1. Mn6Ti5Ge7O30 (space group P-1): r2SCAN+U (remark: without LO-TO splitting) top zone-centre optical mode 862 cm⁻¹
2. KOsCl$_{6}$ (potassium osmium chloride) (space group R-3, no. 148): HSE06 calculated E$_{g}$^dir 2.22 eV